| Crystal | Symmetry | Functional | Result |
|---|---|---|---|
| NaScTi2O6 | #146 | MACE-MPA-0 (machine-learned potential) | G_H 58.27 GPa; Hill-averaged Young's modulus 151.2 GPa; elastic tensor component C11 258.3 GPa; elastic tensor component C12 108.3 GPa; elastic tensor component C13 57.83 GPa; elastic tensor component C33 186.3 GPa |
| Mg2HgZnTeSe3 | Pmm2 | r2SCAN meta-GGA | E_f -0.91 eV per atom |